When delafossite AgRhO2 in R-3m is calculated with DFT-r2SCAN, the energy of formation is -0.71 eV per atom. When ZnICl in Cmc21 is calculated with DFT-r2SCAN, the energy of formation is -1.05 eV per atom. We ran DFT-PBE on manganese bismuthide in P63/mmc and found that its energy of formation is 0.23 eV per atom. Experiment gives it a formation enthalpy of -4.7 kcal/mol (298 K). When Pb2In2Te3 in R-3m is calculated with optB88-vdW, the energy of formation is -0.34 eV per atom. We ran DFT (LDA) on Sr2(BH4)I3 in Pm and found that its energy of formation is -1.01 eV per atom. When AcAlS3 in P63/mmc is calculated with DFT-r2SCAN, the energy of formation is -1.79 eV per atom. We ran DFT-r2SCAN on MgPt2Bi3 in R3m and found that its energy of formation is -0.39 eV per atom. When HfTe in P-6m2 is calculated with r2SCAN+D4, the energy of formation is -0.79 eV per atom. We ran r2SCAN+rVV10 on Ba2MgCl6 in P-62m and found that its energy of formation is -2.63 eV per atom. When bismuth trioxide in C2/c is calculated with r2SCAN+rVV10, the energy of formation is -1.30 eV per atom. As measured, Bi2O3 (P21/c) has a formation enthalpy of -577 kJ/mol, or -1.196 eV/atom (298 K). We ran DFT-r2SCAN on AlSnO(BO3) in Pnma and found that its energy of formation is -2.54 eV per atom. When TlZnMoO4(OH) in Pnma (no spin) is calculated with r2SCAN+rVV10, the energy of formation is -1.70 eV per atom. When ZrNiZn2 in F-43m is calculated with DFT-r2SCAN, the energy of formation is -0.34 eV per atom. When tin monophosphide in P2/m is calculated with r2SCAN+rVV10, the energy of formation is -0.05 eV per atom. When IrOsO2Br4 in C2/m is calculated with optB86b-vdW, the energy of formation is -0.44 eV per atom. We ran DFT-r2SCAN on MgBe2P2 in P-3m1 and found that its energy of formation is -0.58 eV per atom. When Hf6RuPb2 in P-62m is calculated with DFT-r2SCAN, the energy of formation is -0.26 eV per atom. When RaAu2 in I41/amd is calculated with DFT-r2SCAN, the energy of formation is -0.74 eV per atom. When CsAgCdS2 in Cmme is calculated with r2SCAN+rVV10, the energy of formation is -0.86 eV per atom. We ran r2SCAN+rVV10 on BaTh2Sb4Te2 in I4/mmm and found that its energy of formation is -1.11 eV per atom. When CaMgOs2Si2 in P4mm is calculated with DFT-r2SCAN, the energy of formation is -0.43 eV per atom. When LaBiO2Se in I4mm (spin-paired calculation) is calculated with DFT-r2SCAN, the energy of formation is -2.22 eV per atom. We ran DFT-r2SCAN on Sr4NiPdCu2 in Pmma and found that its energy of formation is -0.20 eV per atom. When ThTiBr4Cl4 in C2 is calculated with r2SCAN+rVV10, the energy of formation is -1.87 eV per atom.